1. tetragonal K2CoH5 in P4/mmm, tetragonal: hybrid DFT (HSE06) computed E_g 3.26 eV
2. cubic Sn2ClF3 in P2_13, cubic: hybrid DFT (HSE06) computed E_g 4.56 eV
3. monoclinic Li2SnO2 in P2_1/m, monoclinic: hybrid DFT (HSE06) computed E_g 2.38 eV
4. rhombohedral MgPtO3 in R3c, rhombohedral: DFT (r2SCAN) computed E_g 1.61 eV
5. rhombohedral Rb2Na2BeP2 in R-3m, rhombohedral: DFT (r2SCAN) computed E_g 1.23 eV
6. hexagonal CsY3Zn4Te2 in P6_3/mmc, hexagonal: DFT (r2SCAN) computed E_g 0.00 eV
7. rhombohedral Be2ZnP2 in R3m, rhombohedral: DFT (r2SCAN) computed E_g 0.42 eV
8. monoclinic Li2ZrS3 in C2/c, monoclinic: hybrid DFT (HSE06) computed E_g 1.99 eV
9. CaTiF6 in R-3: hybrid DFT (HSE06) computed E_g 7.15 eV
10. triclinic Hg3Ta2O2F8 in P1, triclinic, start: r²SCAN: GW (G0W0@r2SCAN) computed E_g 3.07 eV
11. tetragonal Na2SnSb2 in I-42d, tetragonal: hybrid DFT (HSE06) computed E_g 1.22 eV
12. 1T-silicon ditelluride: DFT (r2SCAN) computed E_g 0.00 eV
13. monoclinic Mo2Sb3BO12 in C2/c, monoclinic: hybrid DFT (HSE06) computed E_g 3.48 eV
14. β-molybdenum monoboride: DFT (r2SCAN) computed E_g 0.00 eV [experiment: band gap = 0 eV (β, metallic, no gap)]
15. tetragonal RbTlCl2 in P4/mmm, tetragonal: hybrid DFT (HSE06) computed E_g 4.42 eV
16. 9R-barium metagermanate in R-3m, rhombohedral: DFT (r2SCAN) computed E_g 2.61 eV
17. rhombohedral NaLiNb2O6 in R3, rhombohedral: G0W0 with spin-orbit coupling computed E_g 5.08 eV
18. hexagonal Ba2(NO3)(OH)3 in P-62m, hexagonal: DD-r2SCANH with spin-orbit coupling computed E_g 6.52 eV
19. Y2Ti2O7 in P21: PBE0 computed E_g 5.59 eV
20. TbRhSi3 in I4mm: DFT (r2SCAN) (remark: 4f levels left out) computed E_g 0.00 eV
21. monoclinic ordered Hf0.5Ti0.5Cl2 in Cm, monoclinic: hybrid DFT (HSE06) computed E_g 1.29 eV
22. monoclinic tellurium(II) chloride (TeCl2) in C2, monoclinic: r2SCAN+rVV10 computed E_g 0.59 eV
23. HgSiF6 in R-3: DD-RSH-CAM with spin-orbit coupling computed E_g 9.01 eV
24. CsSnICl2 in P4/mbm: G0W0 with spin-orbit coupling computed E_g 1.48 eV
25. Li4SrSb2 in P63/mmc: hybrid DFT (HSE06) computed E_g 1.11 eV
26. orthorhombic Cs2TeSe2 in Imm2, orthorhombic, start: r²SCAN: GW (G0W0@r2SCAN) computed E_g 1.86 eV
27. tetragonal InPb2Sn2 in I4/mmm, tetragonal: r2SCAN+rVV10 computed E_g 0.00 eV
28. rhombohedral Na2AgBiBr6 in R3, rhombohedral: r2SCAN+rVV10 computed E_g 2.67 eV
29. cubic LuAc2AlO6 in Fm-3m, cubic, start: r²SCAN: GW (G0W0@r2SCAN) computed E_g 5.40 eV
30. tetragonal Zr4CoP in P4/mcc, tetragonal: DFT (r2SCAN) computed E_g 0.00 eV
31. Li4Si in I4/mmm: DFT-PBE computed E_g 0.00 eV
32. K2Pb2Si2O7 in P-3m1: hybrid DFT (HSE06) computed E_g 4.27 eV